Calculated properties

crystal & space group & case & theory & wire-grid extinction ratio at 365 nm [dB] & wire-grid transmittance at 365 nm [%] \\
\hline
hexagonal LiO$_{2}$Ta & P6$_{3}$/mmc & gap: G0W0, wavelength: 365, period: 100, width: 30, height: 150 & Meep, on r2SCAN with the gap of G₀W₀@r2SCAN & 8.5 & 83 \\